{"formula": "Sb2SeTe2", "sg": "R3m", "xc": "MACE-MPA-0+D3(BJ) (machine-learned potential)", "elastic stiffness coefficient c44 [GPa]": 26.60, "isotropic Poisson ratio (VRH)": 0.294}
{"formula": "SnSb2S2Te2", "case": "two-dimensional structure, biaxial in-plane strain ε = -0.5%", "xc": "r²SCAN+rVV10", "remark": "doubtful", "electron affinity [eV]": 4.04}